[rev-vdW-DF2//r2SCAN+rVV10] α-cristobalite SiO2(101) with 4.9 single silanols per nm², reaction Al-O-H* + SiH(NMe2)3 → Al-O-SiH(NMe2)2* + HNMe2 (next cycle's ligand exchange; following O-H* + AlMe3 → O-AlMe2* + CH4 and then O-AlMe2* + H2O → O-AlMe(OH)* + CH4 and then O-AlMe(OH)* + H2O → O-Al(OH)2* + CH4; the grafted Al is bonded to one O and one OH of the surface), 1.63 nm² cell (remark: r2SCAN+rVV10 missed its lab check on barriers; the saddle covers only part of the step; the starting surface has a lower form): reaction barrier with respect to the adsorbed initial state = 0.83 eV, transition-state energy relative to the separated reactants = -0.23 eV, reverse barrier height measured from the adsorbed product state = 1.00 eV, overall barrier Eb (biggest climb from any state to a downstream state, up to and including desorption) = 0.83 eV